{"formula": "trigonal Mo2 Se2 Te4 Ti1", "sg": "P3m1", "case": "neutral missing tellurium atom (site 1 of 4), 36-atom cell, from the pure elements", "xc": "r2SCAN meta-GGA", "remark": "doubtful: it includes the strain energy of another functional's geometry", "energy of formation [eV]": 2.64}
{"formula": "tetragonal Au1 Mo1 V2", "sg": "P4/mmm", "case": "(110) slab, 11.0 Å film", "xc": "HISS", "theoretical electronic band gap [eV]": 0.00}
{"formula": "tetragonal Cu1 Hf1 Ti1", "sg": "I4mm", "case": "(110) slab, 8.6 Å film", "xc": "DFT (PBEsol)", "electron work function [eV]": 4.05}
{"formula": "ZrPt6Zn5", "sg": "Cmmm", "case": "(010) surface, 18.0 Å film", "xc": "HISS", "electron work function [eV]": 4.59}
{"formula": "L12 TaCo3", "case": "strontium substitutional on tantalum, 1 in 8", "xc": "DFT (PBEsol)", "ΔE_sub [eV]": 5.17}
{"formula": "trigonal Br6 K1 Na1 Te1", "sg": "P312", "case": "(11-20) slab, 3.7 Å film", "xc": "PET-OMat-S (machine-learned potential)", "specific surface energy [J/m^2]": 0.19}
{"formula": "trigonal Mo5 Nb1 P7 Ta1", "sg": "P3m1", "case": "chlorine substitutional on phosphorus (site 2 of 7), 1 in 21", "xc": "mBEEF", "DOS near E_F (about ±0.4 eV) [states/eV per atom]": 0.447}
{"formula": "Sr2RuRhO6", "sg": "R-3", "case": "neutral O vacancy, 30-atom cell", "xc": "r2SCAN meta-GGA", "greatest distance moved by any host atom [Å]": 0.296}
{"formula": "IrSnSe", "sg": "P21/c", "case": "In substituting for Sn, 1 in 12", "xc": "LAK", "remark": "doubtful: it includes the strain energy of another functional's geometry", "ΔE_sub [eV]": 0.55}
{"formula": "monoclinic Ag1 Br1 Cl1", "sg": "Cm", "case": "atomically thin sheet, 3 layers", "xc": "r2SCAN meta-GGA", "DOS near E_F (about ±0.2 eV) [states/eV per atom]": 0.790}
{"formula": "Pb2Bi2S3Po2", "sg": "P-3m1", "case": "neutral Pb-on-S antisite (next to 3 Bi and 3 Pb), 36-atom cell", "xc": "rVV10", "remark": "doubtful: the moment doesn't fit the electron count, so bands are partly filled on this k-mesh", "total magnetization of the cell [μ_B]": 0.710, "maximum site-projected spin moment [μ_B]": 0.120}
{"formula": "trigonal Bi4 S1 Se1", "sg": "P-3m1", "case": "iodine substitutional on selenium, 1 in 6", "xc": "DFT (PBEsol)", "ΔE_sub [eV]": -0.45}
{"formula": "cubic Au1 Nb6 Ni1", "sg": "Pm-3", "xc": "HSE12s", "DOS near E_F (about ±0.4 eV) [states/eV per atom]": 0.984}
{"formula": "monoclinic Hf1 S1 Se3 Zr1", "sg": "Cm", "case": "atomically thin sheet, 3 layers", "xc": "r2SCAN+D3(BJ)", "cleavage energy E_cl [J/m^2]": 0.35}
{"formula": "trigonal Ge2 In3 Mg3 Ni1", "sg": "P31m", "case": "neutral germanium-on-magnesium antisite, 27-atom cell", "xc": "r2SCAN meta-GGA", "avg. 1NN radial relaxation around the defect (+ outward, − inward) [Å]": -0.001, "greatest distance moved by any host atom [Å]": 0.102}
{"formula": "monoclinic Mo4 Se3 Te5", "sg": "Pm", "case": "aluminum substitutional on molybdenum (site 4 of 4), 12.5% Al", "xc": "r2SCAN+rVV10", "lattice parameter a [Å]": 6.069, "b-axis lattice constant [Å]": 3.494, "length of lattice vector c [Å]": 13.95, "average nearest-neighbor distance at the 6-coordinate dopant site [Å]": 2.664, "relative change in mean atomic volume [%]": 3.513}
{"formula": "ilmenite-type magnesium metagermanate", "sg": "R-3", "case": "titanium substitutional on germanium, 1 in 8", "xc": "r2SCAN meta-GGA", "ΔE_sub [eV]": -4.20}
{"formula": "Y6MnAs2", "sg": "P-62m", "case": "(10-10) surface, 20.2 Å film", "xc": "r2SCAN meta-GGA", "electron work function [eV]": 3.10}
{"formula": "Ga1 In2 Sr4", "case": "(10-11)-cut slab, about 14 Å thick (on the ordered crystal's own axes)", "xc": "optB88-vdW", "electron work function [eV]": 2.06}
{"formula": "Ca2AgGa3Al4", "sg": "P-4m2", "case": "neutral Ca interstitial, 30-atom cell, from the pure elements", "xc": "DFT (PBEsol)", "energy of formation [eV]": 2.61}
{"formula": "rhombohedral Ge1 In4 Se8 Sn1", "sg": "R3m", "xc": "optB88-vdW", "DOS near E_F (about ±0.4 eV) [states/eV per atom]": 0.261}
{"formula": "Cd3Hg3S5Te", "sg": "P3m1", "case": "neutral Te interstitial, 36-atom cell, from the pure elements", "xc": "SevenNet-l3i5 (machine-learned potential)", "energy of formation [eV]": 1.18}
{"formula": "SrSc2O4", "sg": "Fd-3m", "case": "Sn substituting for Sc, 1 in 8", "xc": "r2SCAN+rVV10", "ΔE_sub [eV]": 6.70}
{"formula": "trigonal Cu2 La1 Si2 Y1", "sg": "P-3m1", "xc": "AM05", "remark": "doubtful: it includes the strain energy of another functional's geometry", "formation enthalpy [eV/atom]": -0.65}